DFT results

1. Ag5YTe4 [P2/c]: r2SCAN+rVV10 hydrogenic donor ionization energy ED 4.5 meV, donor Bohr radius 74.7 Å, static relative permittivity εr screening a point charge 21.4
2. SnSc2MgO6 [R-3], (0001)-oriented surface: r2SCAN surface energy γ 1.09 J m⁻²
3. Tl3AgI4 [Pmmn], (012) surface: r2SCAN+rVV10 surface energy γ 0.28 J m⁻²
4. AlMn4V3 [Pmmm]: r2SCAN bulk modulus K 99 GPa
5. Bi4Mo8W18Rb [P4/mmm]: r2SCAN formation enthalpy 0.04 eV/atom
6. BZO [I4/mcm]: r2SCAN for the defects, against the other code's G0W0 band edges p-type doping limit above the G0W0 VBM 1.22 eV, n-type doping limit below the G0W0 CBM -0.50 eV
7. V6FeCoN8 [P3m1]: r2SCAN bulk modulus K 297 GPa
8. CoFeH [P2/m]: r2SCAN (remark: the magnetic order is undecided) net spin moment 1.61 Bohr magnetons per atom
9. NiGe [P213], (110) surface, no spin: r2SCAN surface energy γ 0.57 J m⁻²
10. HfCsTe2 [R-3m]: r2SCAN+rVV10 bulk modulus K 40 GPa
11. Zn5Pd4Ni2Sb2 [R-3m], (0001)-oriented surface, slab: large: r2SCAN E_ads(H) from r2SCAN 0.25 eV, E_ads of CO (r2SCAN) -0.50 eV, r2SCAN adsorption energy of H relative to that of CO 0.76 eV
12. AlMg4LiK6Sb2As4 [C222]: r2SCAN+rVV10 shear modulus μ 18 GPa, modulus of elasticity in tension 45 GPa
13. ZrY5Ge3Se3 [Cm]: r2SCAN ρ 5.65 g/cm^3, signed distance to the hull of all other phases (positive above) 53 meV/atom, atomization energy per atom 5.34 eV/atom, density of states at the Fermi energy 0.20 per eV per atom
14. BaBeTe2 [I4/mcm]: r2SCAN ε∞ (r2SCAN) 7.45
15. U4Zr4P7 [R3m]: r2SCAN volume 21.4 Å³/atom
16. GaNi3Ge2Si3 [Imm2], (100)-oriented surface, no spin: r2SCAN surface energy γ 1.20 J m⁻²